First-principles data

- silicon at a Σ7 (321)[-111] symmetrical tilt grain boundary in body-centered cubic molybdenum, 1.08 solute atoms per nm²: PBEsol (remark: the same calculation in r2SCAN missed its lab check) segregation energy from its most stable site in bulk Mo (negative if bound) (most stable site) -0.92 eV